1. AuSn [P6̄m2], same cell size and shape as AuAl: LAK (remark: doubtful) mean Fermi velocity ⟨v_F⟩ 9.925 10⁵ m/s
2. Mn₄Pd₃Pt [P4/mmm]: LDA (remark: not the ground state) electronic density of states near the Fermi level (within about 0.2 eV) 0.493 states/eV per atom, maximum local spin moment 3.892 μB